First-principles data

Calculations on V5Cu [No. 65] with r2SCAN yield a DOS at EF of 0.91 per eV per atom.

Calculations on C12H10Br4 [No. 2] with r2SCAN+rVV10 yield a formation energy of -0.01 eV per atom.

Calculations on YBiO3 [No. 15] with r2SCAN yield a C11 of 130 GPa, a C12 of 27.9 GPa, a C13 of 61.0 GPa, a C22 of 93.3 GPa, a C23 of 44.7 GPa and a C33 of 164 GPa.

With r2SCAN, we obtain for Ag2Au9Zn4 [No. 164] a formation energy of -0.10 eV per atom.

With r2SCAN, we obtain for Zn7Al6 [R-3m] a bare conduction-electron plasma energy Ep of 8.48 eV, a smallest principal Drude plasma energy ħω_p of 8.42 eV, a lowest bulk plasmon energy of 14.12 eV, a plasmonic figure of merit −ε′/ε″ at 633 nm of 2.5, a solar absorptance at zero transmittance of 10 % and a daylight transmission at 10 nm thickness of 9 %.

With r2SCAN+U+rVV10, we obtain for CrTa2F12 [No. 2] a spin splitting between the valence band edges of 4.90 eV and an energy separation between the spin-up and spin-down conduction band minima of 0.20 eV.

Calculations on SrCo(PO4)2 [No. 12] with r2SCAN+U yield a Pugh's ratio B/G of 1.47, a longitudinal sound velocity of 6.45 km s⁻¹, a transverse wave speed cT of 3.86 km s⁻¹, a mean sound speed of 4.27 km s⁻¹, a θ_Debye of 557 K and a minimum lattice thermal conductivity κ_min of 1.5 W/(m·K).

Calculations on MgCrRh14 [P4/mmm] with r2SCAN yield an electric field gradient (EFG) Vzz at magnesium nuclei of 0.08 ×10²¹ V/m², an electric field gradient asymmetry η at the magnesium nucleus of 0.00, a Mg quadrupolar coupling magnitude of 0.383 MHz and a highest NQR transition frequency for Mg of 0.115 MHz.

With r2SCAN, we obtain for HoSF [P4/nmm] an ab-plane hole mass of 0.45 m_e and a c-axis hole mass mh,c of 8.1 m_e.

With r2SCAN+rVV10, we obtain for Ca2Sc2Sb2P [No. 139] an electric field gradient (EFG) Vzz at phosphorus nuclei of 3.22 ×10²¹ V/m² and an electric field gradient asymmetry η at the phosphorus nucleus of 0.00.

With r2SCAN, we obtain for LiTlP2O7 [No. 4] an electric field gradient (EFG) Vzz at lithium nuclei of 0.136 ×10²¹ V/m², an electric field gradient asymmetry η at the lithium nucleus of 0.75, a Li quadrupolar coupling magnitude of 0.131 MHz, a highest NQR transition frequency for Li of 0.072 MHz, an electric field gradient (EFG) Vzz at thallium nuclei of 7.41 ×10²¹ V/m² and an electric field gradient asymmetry η at the thallium nucleus of 0.86.

Calculations on CaBi2Cu2O4Se2 [No. 139] with r2SCAN+rVV10 yield a bismuth 6s occupation number per atom of 1.6, a centre of gravity of the occupied Bi 6s states with respect to the Fermi energy of -8.35 eV, a bismuth 6p occupation number per atom of 1.5, a centre of gravity of the occupied Bi 6p states with respect to the Fermi energy of -3.28 eV, a copper 3d occupation number per atom of 9.6 and a centre of gravity of the occupied Cu 3d states with respect to the Fermi energy of -2.61 eV.